G0W0@r2SCAN run on Al3BN4 (Cm), start: r²SCAN finished: smallest direct quasiparticle gap from G0W0 on top of r2SCAN = 5.96 eV, energy difference between the lowest direct and fundamental quasiparticle gaps (G₀W₀, r²SCAN starting point) = 0.00 eV
DFT (r2SCAN) run on α-WSnO4 finished: maximum directional lattice thermal conductivity at 300 K from the Boltzmann transport equation with r2SCAN = 1.90 W m⁻¹ K⁻¹
DFT (r2SCAN) run on PdNbSi (Pnma) finished: highest Γ-point phonon frequency without LO–TO splitting = 387 1/cm, frequency of the lowest-lying optical mode = 103 1/cm, root-mean-square vibrational frequency = 239.1 1/cm
Boltzmann equation in r2SCAN+rVV10 run on SiTe (P-3m1), temperature: 300 (remark: without scattering by electrons; metallic, and in good metals electrons carry most of the heat; the lattice part leaves out scattering by electrons, so may be too high) finished: average lattice thermal conductivity at 300 K from the Boltzmann transport equation with r2SCAN = 3.88 W m⁻¹ K⁻¹, lattice thermal conductivity along the least conductive direction at 300 K (BTE, r2SCAN) = 0.73 W m⁻¹ K⁻¹, r2SCAN+rVV10 anisotropy ratio (max/min) of the lattice thermal conductivity at 300 K = 7.51
r2SCAN+rVV10 run on Au2SiF8 (P-1) finished: lattice thermal conductivity κ_a at 300 K from r2SCAN BTE calculations = 3.61 W m⁻¹ K⁻¹, κ_lat,b (300 K, BTE, r2SCAN) = 1.94 W m⁻¹ K⁻¹, r2SCAN BTE lattice thermal conductivity along c at 300 K = 2.58 W m⁻¹ K⁻¹, mean free path above which phonons carry half of the heat at 300 K (Boltzmann transport, r²SCAN) = 12.2 nm, isotropic average of the lattice thermal conductivity tensor at 300 K without isotopic disorder (phonon Boltzmann equation, r2SCAN meta-GGA) = 2.84 W m⁻¹ K⁻¹, four-phonon scattering fraction for heat-carrying modes at 300 K from the Boltzmann transport equation with r2SCAN = 21.2 %
r2SCAN+rVV10, with independent particles run on Hg3Se2S (Cc) finished: optical constant k of the film at 365 nm = 1.23, n (film, λ = 365 nm) = 2.35
DFT (r2SCAN) run on Hf2O9As2 (C2/m) finished: K_0 = 82 GPa
Meep, on PBEsol run on SnGaTi4 (P-6m2), gap: HSE06, wavelength: 193, period: 100, width: 30, height: 150 finished: wire-grid polarizer extinction ratio at 193 nm = 22.0 dB, 193 nm transmittance as a wire-grid polarizer = 32 %
DFT (r2SCAN) run on Ag3NaO2(100) slab (Ibam) finished: specific surface energy = 0.71 J/m^2
HSE06+D3 run on SnSb2Te4 (R-3m) finished: formation energy from the elements = -0.18 eV per atom; vs experiment: formation enthalpy = -143.6 kJ/mol (298 K, EMF measurements)
a photodiode's simulation (drift-diffusion, with HSE06's gap and AMSET on r2SCAN's bands) run on anti-PbCl2-type Cs2Se (remark: for evenly absorbed light, since the calculation absorbs none) finished: photodiode 3 dB bandwidth = 0.08 GHz, photodiode saturation current density = 11.5 A/cm²
hybrid DFT (HSE06) run on HgAg2GeSe4 (I-42m) finished: V/N = 26.8 Å^3/atom
DFT (r2SCAN) run on In10CuAgS16 (P-4m2) finished: lattice thermal conductivity κ_a at 300 K from r2SCAN BTE calculations = 2.53 W m⁻¹ K⁻¹, κ_lat,b (300 K, BTE, r2SCAN) = 2.53 W m⁻¹ K⁻¹, r2SCAN BTE lattice thermal conductivity along c at 300 K = 2.47 W m⁻¹ K⁻¹, mean free path above which phonons carry half of the heat at 300 K (Boltzmann transport, r²SCAN) = 86.3 nm, isotropic average of the lattice thermal conductivity tensor at 300 K without isotopic disorder (phonon Boltzmann equation, r2SCAN meta-GGA) = 2.51 W m⁻¹ K⁻¹, four-phonon scattering fraction for heat-carrying modes at 300 K from the Boltzmann transport equation with r2SCAN = 7.6 %
DFT (r2SCAN) run on Ru2TaY (Fm-3m) finished: calculated energy band gap = 0.00 eV
hybrid DFT (HSE06) run on HgCd2Te2Se (I-4m2) finished: strongest IR peak position in HSE06 = 120 1/cm, HSE06 I_IR of the most intense line = 303 km/mol per formula unit, HSE06 total integrated infrared absorption intensity per unit volume = 4.68 km/mol per Å³, HSE06-calculated ratio of the strongest infrared line's strength to the summed strength of all lines = 33 %, ω_max(Γ) in HSE06 without LO-TO splitting = 162 1/cm
r2SCANh run on Na2NbO6As (C2/c) finished: static k value = 11.1